Calculated properties

| compound | space group | method | remark | result |
|---|---|---|---|---|
| NaRuF6 | R-3, rhombohedral | GGA-PBEsol | doubtful: it relaxed to a cell whose proportions differ from the given one's by over 8% | hole effective mass m_h* harmonically averaged over directions 5.650 m_0; Hill shear modulus 5.76 GPa; modulus of elasticity (Hill average) 12.03 GPa; stiffness matrix element C11 11.04 GPa; stiffness matrix element C12 -3.74 GPa; stiffness matrix element C13 4.25 GPa |
| In2Ga2SeS2Te | Cm, monoclinic | rVV10 | doubtful: the gap is so narrow that the bands may be inverted | hole effective mass m_h* harmonically averaged over directions 0.163 m_0 |
| CaAl2As2 | R-3m, rhombohedral | optB88-vdW | - | hole effective mass m_h* harmonically averaged over directions 0.168 m_0 |
| Rb2CdZrO4 | I-4 | AK13 | doubtful | hole effective mass m_h* harmonically averaged over directions 3.002 m_0 |
| ScAlTa2O8 | Imm2, orthorhombic | r²SCAN+D3(BJ) | - | hole effective mass m_h* harmonically averaged over directions 1.995 m_0 |
| Hg2Pb5S4Se3 | R3m, rhombohedral | r²SCAN | - | hole effective mass m_h* harmonically averaged over directions 0.639 m_0 |
| RbKNa2Se2 | P4mm | HSE | doubtful | hole effective mass m_h* harmonically averaged over directions 1.257 m_0 |
| BeHg2ZnS4 | P3m1, trigonal | GGA-PBEsol | - | hole effective mass m_h* harmonically averaged over directions 0.217 m_0; Hill shear modulus 22.81 GPa; modulus of elasticity (Hill average) 61.49 GPa; stiffness matrix element C11 85.73 GPa; stiffness matrix element C12 47.53 GPa |
| Mg3ZnSe4 | P-43m, cubic | r²SCAN | - | hole effective mass m_h* harmonically averaged over directions 0.488 m_0 |
| La2AgAuO6 | Pm | GGA-PBEsol | - | hole effective mass m_h* harmonically averaged over directions 2.158 m_0; Hill shear modulus 49.35 GPa; modulus of elasticity (Hill average) 129.1 GPa; Γ-point frequency of the computational cell's topmost phonon branch 642.0 1/cm; formation energy referenced to the Ama2 phases of LaAuO3 and LaAgO3 -2.912 meV per atom; Poisson's ratio ν_H in the Hill approximation 0.308 |
| CaTlSbBr5Cl | P1, triclinic | DFT-LDA | - | hole effective mass m_h* harmonically averaged over directions 1.285 m_0 |
| RbMg4P2As | P4/mmm, tetragonal | PBEsol+D3(BJ) | doubtful | hole effective mass m_h* harmonically averaged over directions 0.824 m_0 |
| HgGa2S2Se2 | C2, monoclinic | GGA-PBEsol | - | hole effective mass m_h* harmonically averaged over directions 0.275 m_0; Hill shear modulus 21.64 GPa; modulus of elasticity (Hill average) 54.77 GPa; Poisson's ratio ν_H in the Hill approximation 0.266; longitudinal acoustic velocity (polycrystalline average) 3.473 km/s |
| HfSi3C4 | R3m | OFR2 | - | hole effective mass m_h* harmonically averaged over directions 0.647 m_0 |
| RbKH2Cl4 | I422 | DFT-LDA | doubtful | hole effective mass m_h* harmonically averaged over directions 1.422 m_0 |
| Ga2ZnSnN4 | Pm, monoclinic | GGA-PBEsol | doubtful: the gap is so narrow that the bands may be inverted | hole effective mass m_h* harmonically averaged over directions 0.178 m_0 |